Calculated properties

Q: What does LAK with a full core hole on r2SCAN geometries give for an O atom (neighbours Ga at 1.85 Å (which has 4 O), In at 2.08 Å (6 O), In at 2.16 Å (6 O)) in amorphous In-Ga oxide (In:Ga = 3:1) (defect-free, quenched sample 6, 1 eV broadening, energy scale calibrated to ZnO's measured peak) (remark: not checked against measurements; a learned potential made the glass)?
A: The O K-edge XAS peak cross-section (1st of 2 peaks) is 1.12 Mb and the O K-edge XAS peak cross-section (peak 2 of 2) is 0.87 Mb.

Q: What does optB88-vdW//rev-vdW-DF2 give for an adlayer of atomic C on Ir(100) (1.19 nm² cell)?
A: The average formation energy per adsorbate at a coverage of 0.8 nm⁻², relative to gas-phase CH$_4$ and H$_2$ is 1.00 eV, the average formation energy per adsorbate at a coverage of 3.4 nm⁻², relative to gas-phase CH$_4$ and H$_2$ is 1.01 eV, the average formation energy per adsorbate at a coverage of 5.0 nm⁻², relative to gas-phase CH$_4$ and H$_2$ is 1.09 eV and the average formation energy per adsorbate at a coverage of 6.7 nm⁻², relative to gas-phase CH$_4$ and H$_2$ is 1.14 eV.

Q: What does r2SCAN+rVV10 give for the etch step (*Ge)3GeF + MeOH(g) → (*Ge)3Ge(OCH3) + HF(g) (MeOH replacing F) on F-terminated Ge(111) with one F per top-layer Ge atom (1.25 nm² slab cell) (remark: this method missed its lab check on barriers)?
A: The energy barrier from the adsorbed state is 0.46 eV, the transition state energy with respect to the separated reactants is -0.23 eV, the reverse activation energy from the adsorbed products is 0.33 eV and the overall barrier including desorption (largest rise from any state to a later one) is 0.65 eV.

Task: estimate the harmonic transition-state theory on rev-vdW-DF2 result for the reaction Al(CH3CH(CH2)CH3)(EtCp)* → Al(EtCp)* + CH3CH(CH2)CH3* on Al-terminated NiAl(100) (remark: this method missed its lab check on barriers; an adsorbate's ring lies on the surface, and has nearly left its metal).
Answer: decadic logarithm of the forward rate coefficient in s⁻¹ at 200 °C 6.0, decadic logarithm of the forward rate coefficient in s⁻¹ at 300 °C 7.1, decadic logarithm of the forward rate coefficient in s⁻¹ at 400 °C 7.9 and log10(k$_{rev}$/s⁻¹) at 300 °C, per site at unit coverages 4.1

Q: What does optB88-vdW on rev-vdW-DF2 geometries give for an ordered monolayer of the carboxylic acid C7H5F9O2 (R-COOH → RCOO* + ½ H2, R = 1H,1H,2H,2H-perfluorohexyl) on bare (111)-oriented nickel surface (3.21 × 10¹⁴ molecules/cm², 1 per cell) (remark: this kind of calculation missed its lab check; such changes were mostly too negative; noisy by about 0.05 eV)?
A: The change in work function after coating (Δφ) is 0.62 eV.

Q: What does GGA-PBEsol give for diffusion of Ti along the boundary of a Σ7 (321)[$\bar{1}$11] symmetric tilt bicrystal of fcc Al (remark: the same calculation in r2SCAN missed its lab check)?
A: The relative energy of substitutional Ti, referenced to the most stable Ti state there is 0.00 eV and the relative energy of the Ti interstitial or interstitialcy, referenced to the most stable Ti state there is 0.35 eV.

Task: estimate the binary-encounter-Bethe (BEB) theory on G0W0 levels//ωB97X-D3(BJ) result for gaseous ZnEtBr (name: bromo(ethyl)zinc) (remark: not checked against measurements).
Answer: electron-impact ionization rate constant (Maxwellian EEDF, T$_e$ = 2 eV) 3.7e-16 m³/s, electron-impact ionization rate constant (Maxwellian EEDF, T$_e$ = 3 eV) 3.1e-15 m³/s, electron-impact ionization rate constant (Maxwellian EEDF, T$_e$ = 5 eV) 1.9e-14 m³/s and electron-impact ionization rate constant (Maxwellian EEDF, T$_e$ = 10 eV) 9.7e-14 m³/s

Task: estimate the PBEsol + non-self-consistent spin-orbit coupling on rescaled r2SCAN geometries result for a free-standing 0.65 nm thick (0001) film of Os (P63/mmc) (3 atomic layers, with 7.7 F atoms/nm² adsorbed in an ordered layer on the top face, 300 K, current along [11-20]) (remark: not checked against measurements).
Answer: Sharvin conductance per unit width 7.85 G₀/nm, Sharvin conductance per unit area 0.942 ×10¹⁵ S/m², Sharvin conductance per unit area relative to the bulk value 0.835, CRTA conductivity divided by the bulk value at identical τ 0.692 and ballistic conductance ratio G/G$_{clean}$ (same crystallographic direction) 0.647

Task: estimate the r²SCAN result for an O atom (bonded to 1 Ga and 2 Zn; 3.15 Å from the defect) at interstitial H (charge -1; as H on metal; nearest metals Zn at 1.7 Å, Ga at 1.8 Å, Ga at 2.7 Å, Zn at 2.8 Å and Zn at 3.0 Å) in gallium zinc oxide (amorphous, 1 Ga per 2 Zn) (remark: such values missed their lab check; a learned potential made the glass; usually not the lowest form at this charge; includes a lasting rearrangement of the glass).
Answer: ¹⁷O quadrupolar coupling constant C_Q 5.37 MHz and EFG asymmetry parameter η 0.34

Task: estimate the r²SCAN result for Mn-doped SiGe (F-43m, 6.25% of Si sites substituted, 1.5×10²¹ cm⁻³) (chemically ordered alloy, periodic neutral impurities, r2SCAN lattice of the undoped host, spin-orbit coupling neglected) (remark: not checked against measurements; its carriers are neither clearly free nor bound; the valence band edge is ill-defined).
Answer: average minority-spin Mn d-level energy in the conduction band above the valence-band edge 1.68 eV, lower band edge of the minority-spin Mn d states inside the conduction band, above E$_V$ 0.83 eV, highest energy of the minority-spin Mn d-like states in the conduction band above the top of the valence band 3.32 eV, occupancy of the minority-spin Mn d resonance in the conduction band 0.0 % and share on Mn of the minority-spin Mn d level in the conduction band 54 %

Q: What does r²SCAN give for a free-standing 1.78 nm thick (110) film of ZrN (Fm-3m) (11 atomic layers) (remark: magnetic here, unlike the bulk, perhaps spuriously)?
A: The N(E$_F$) is 0.377 states/(eV atom).

Task: estimate the r²SCAN result for the Hf-H pair (Hf$_{\mathrm{Al}}$–H$_{\mathrm{i}}$) in AlN (charge-state-specific ground-state geometry) (remark: the pair may not be bound; not checked against measurements).
Answer: charge-state transition level (+2/0) referenced to the VBM 1.77 eV, dε(+2/0)/dP, referenced to the VBM 1 meV/GPa and d(E$_C$ − E$_T$)/dp, +2/0 level 41 meV/GPa

Q: What does rev-vdW-DF2 give for the sublimation 1/2 Ga2(C3H7S)6(s) → GaC9H21S3(g) (C3H7S has SMILES CC(C)[S-]) (molecular crystal (P$\bar{1}$, 1 f.u. per primitive cell), hypothetical Al-analogue packing, disordered crystal modelled with a single ordered arrangement) (remark: this method missed its lab check on differences between like compounds; probably too high, as the crystal has no thermal expansion or disorder)?
A: The S$_{gas}$ − S$_{solid}$ at 298 K and 1 bar is 260 J/(mol K).

Task: estimate the rev-vdW-DF2 result for an adsorbed Ge monomer on clean TaN(100) (cubic, distorted) (remark: not checked against measurements; a soft, vacancy-free slab, unlike the real crystal).
Answer: adsorption energy referenced to the isolated gas-phase atom (negative if bound) -3.833 eV

Task: estimate the HISS result for Mg on the Ge site (Mg$_{\mathrm{Ge}}$) in alpha-quartz GeO$_2$ (P3$_1$21) (μ$_{tot}$(q = 0) = 0 μB, μ$_{tot}$(q = -1) = 1 μB, q = -1 in a metastable atomic configuration) (remark: it has rearranged away from the named sites; this method missed its lab check).
Answer: charge-state transition level (0/−1) referenced to the VBM 6.28 eV and charge-state transition level (0/−1) under the CBM 0.64 eV

Task: estimate the ωB97M-V/SMD//B3LYP-D4 result for the second transition state in the aqueous cleavage of the Si-O bond of Si(CH=CH2)(CH3)2-OSiH3 (a cluster model of a silylated oxide or low-k film) by OH⁻ (3 further explicit waters, etchant at 1 mol/L, associative path; at this point: Si-O breaks).
Answer: WBI of the Si–O bond to the leaving group 0.22, net atomic charge of the silicon centre from intrinsic atomic orbitals 1.51 e and leaving O atom charge (IAO) -1.06 e

Task: estimate the RPBE on r2SCAN geometries result for an excess Au atom in non-crystalline Mo$_2$C (relaxed from the largest voids, site-averaged) (remark: not checked against measurements; a learned potential made the glass).
Answer: heat of solution relative to bulk Au 2.32 eV

Task: estimate the HSE06 on r2SCAN geometries result for a Ga atom (bonded to 5 O; 3.10 Å from the defect) at interstitial H (charge -1; as H on metal; nearest metals Ga at 1.5 Å, Ga at 2.4 Å, Ga at 3.1 Å, Ga at 3.2 Å and Ga at 3.3 Å) in a-Ga$_2$O$_3$ (remark: such values missed their lab check; a learned potential made the glass; usually not the lowest form at this charge).
Answer: ⁷¹Ga quadrupole coupling constant (C_Q) 11.8 MHz

Task: estimate the r2SCAN-D4//ωB97X-D3(BJ) result for the gas-phase dissociative ionization e⁻ + Cu(nacnac)(N2) → Cu(N2)⁺ + nacnac + 2 e⁻ (nacnac: N,N'-dimethyl-2,4-pentanediiminato) (remark: not checked against measurements).
Answer: thermochemical onset at 0 K 11.52 eV

Q: What does HSE06 on r2SCAN geometries give for an In atom (bonded to 5 O at 2.08 to 2.27 Å) in indium gallium oxide (amorphous, 1 In per 5 Ga) (defect-free quenched configuration #6) (remark: such values missed their lab check, which had only other elements; a learned potential made the glass)?
A: The ¹¹⁵In nuclear quadrupole coupling constant (C_Q) is -117 MHz.

Q: What does r2SCAN ΔSCF on r2SCAN+rVV10 geometries give for a C atom (bonded to 3 H and C; 0.5 Å above the adsorbate-free surface's top heavy atom) of intact adsorbed AlEt3 on amorphous HfO$_2$ with 6.7 F atoms/nm² (adsorbed at an areal density of 0.84/nm²) (remark: not checked against measurements; one small patch, and a learned potential made the glass; the surface is metastable, as it has a lower form)?
A: The ΔBE(C 1s) vs. C bonded to 3 H and C in AlEt3(g) is -0.96 eV, the initial-state component of the C 1s core-level binding energy shift, referenced to C bonded to 3 H and C in isolated gas-phase AlEt3 is 0.04 eV and the screening-induced part of the C 1s core-level shift relative to the C bonded to 3 H and C in free Al(C2H5)3 molecules is -1.00 eV.

Task: estimate the HISS result for V_O + 2 H near the a-Hf$_{0.5}$Zr$_{0.5}$O$_2$/a-SiO$_2$ interface (1.2 angstroms inside the Hf$_{0.5}$Zr$_{0.5}$O$_2$ (amorphous) from interface 1) (remark: one site in one model; a metastable level in HSE06; the passivant doesn't stay bonded at the defect; its depth differs with its charge; the same calculation in HSE06 missed its lab check).
Answer: (+3/+2) charge transition level above the VBM of amorphous Hf$_{0.5}$Zr$_{0.5}$O$_2$ 1.25 eV

Task: estimate the harmonic transition-state theory on rev-vdW-DF2 result for the reaction CoCp(CO)2* → CoCp(CO)* + CO* on Co/Si-terminated CoSi(100) precovered with 6.4 Cl per nm² (slab cell with a surface area of 1.56 nm²) (remark: this method missed its lab check on clean surfaces' barriers; the barrier may be too high, as the path starts above the reactants' lowest state; any barrier to entering the layer is left out; may be too fast, as any rise to the separated fragments isn't counted).
Answer: base-10 logarithm of the reaction probability per incident gas molecule at 300 °C, if not blocked by the layer -3.6

Q: What does r²SCAN give for O at the Σ9 (114)[1-10] symmetric tilt grain boundary in bcc W (interstitial, 4.69 solute atoms per nm²) (remark: the solute changed the boundary's structure)?
A: The smallest distance between an oxygen atom and any tungsten atom is 2.08 angstrom, the oxygen solute charge by Bader partitioning is -1.27 e and the normal expansion relative to the clean grain boundary is 0.18 angstrom.